Calculated properties

Ti at the Σ5 [001] symmetric tilt grain boundary with (310) boundary plane in fcc Al, 0.99 at/nm² of solute by DFT-PBEsol (remark: the same calculation in r2SCAN missed its lab check) → ΔE_seg of the lowest-energy segregation site vs. the most stable bulk Al site (negative = favourable) -0.08 eV